First-principles data

When an O atom (bonded to 1 In and 2 Ga; 3.72 Å from the defect) at interstitial H (charge -1; as a hydroxyl; nearest metals In at 2.5 Å, Zn at 2.6 Å, In at 2.6 Å, Ga at 2.8 Å and Zn at 2.8 Å) in a-InGaZnO4 (cooling rate 3 K/ps) is calculated with r2SCAN (remark: such values missed their lab check; a learned potential made the glass; it may ionize in a larger cell; metals trap two of the electrons, and in HSE06 such forms are almost never as stable as charge +1), the NQCC C_Q for ¹⁷O is 4.27 MHz and the η (EFG) is 0.56.